Calculated properties

amorphous InGaZnO4 (a-InGaZnO4), H atom (of a hydroxyl; nearest O at 0.977 and 1.94 Å; its O has Zn at 2.03 Å (which has 4 O), In at 2.19 Å (5 O), Zn at 2.42 Å (5 O)) at interstitial H (charge +1; as a hydroxyl; nearest metals Ga at 2.3 Å, Zn at 2.5 Å, Zn at 2.5 Å, In at 2.6 Å and Zn at 2.7 Å) | HSE06 on r²SCAN geometries (remark: such values missed their lab check, which had only other elements; a learned potential made the glass) | ²H QCC (C_Q) 0.256 MHz | asymmetry ηQ of the quadrupole coupling tensor 0.06
gaseous ReO3(NH2), name: amidotrioxorhenium | binary-encounter-Bethe (BEB) theory on Hartree-Fock orbitals with an ωB97M-V threshold (remark: not checked against measurements; Hartree-Fock's electronic state may differ from DFT's) | electron-impact TICS at 12 eV 0.0601 Å² | electron-impact TICS at 15 eV 0.471 Å² | electron-impact TICS at 20 eV 2.00 Å² | electron-impact TICS at 30 eV 5.08 Å² | electron-impact TICS at 50 eV 8.15 Å² | electron-impact TICS at 70 eV 9.25 Å²
h-BN-like AlN with 33.3% In substitution on the cation sublattice, layers constrained to be planar, pinned to the wurtzite polymorph's (0001) surface mesh, biaxial in-plane strain of 0%, cation disorder from a single Al32In16N48 SQS | r²SCAN+rVV10 (remark: not checked against measurements) | ΔE relative to the wurtzite film 522.9 meV per formula unit
CaCu5-type LaCu5 [P6/mmm] | LAK (remark: not checked against measurements) | Fermi surface area (both spin channels included) 29.9 Å⁻² | average carrier speed at the Fermi level 5.43 ×10⁵ m/s | density of states at the Fermi level 0.620 states/(eV atom)